First-principles data

Rb2CuTaSe4 [Fddd], interstitial H atom by r²SCAN+rVV10 with HSE06 band edges -> acceptor ionization energy (0/−) 1.51 eV, (0/−) thermodynamic transition level below the conduction band edge 1.40 eV